First-principles data

YNbSe2Te2 in P-6m2, at 2 GPa | LDA (VWN) | density of states within about 0.2 eV of the Fermi level 0.964 states/eV per atom
Ir-Sn compound IrSn<sub>2</sub> in Fm-3m, #225, at 1 GPa | PW91 | density of states within about 0.2 eV of the Fermi level 0.460 states/eV per atom | mean Fermi velocity 7.270 10⁵ m/s
Sn in Fm-3m, #225 | DFT-PBEsol | density of states within about 0.2 eV of the Fermi level 0.528 states/eV per atom | mean Fermi velocity 15.11 10⁵ m/s
Ni-Au-Sn compound NiAuSn<sub>8</sub> in C222, #21, -0.75% uniaxial strain along [010] | DFT-PBEsol | density of states within about 0.2 eV of the Fermi level 0.384 states/eV per atom | uniaxial stress, positive in tension -0.672 GPa
Ca-Zn-Cu compound CaZn<sub>2</sub>Cu<sub>3</sub> in Cmmm, #65, +3% uniaxial strain along [100], other dimensions held | DFT-PBEsol (remark: doubtful: the k-mesh, or the interpolation on it, may be too coarse) | density of states within about 0.2 eV of the Fermi level 0.445 states/eV per atom
tungsten vanadium telluride (WVTe<sub>4</sub>), freestanding sheet | DFT (LDA) | density of states within about 0.2 eV of the Fermi level 0.482 states/eV per atom
Hf3TiN4 in R-3m, +1.6% biaxial strain in the (10-10) plane | DFT-PBE | density of states within about 0.2 eV of the Fermi level 0.338 states/eV per atom | energy relative to the unstrained cell 8.740 meV/atom | mean in-plane stress, positive in tension 7.863 GPa
InAlPSb in R3m | DFT-PBE | density of states within about 0.2 eV of the Fermi level 0.069 states/eV per atom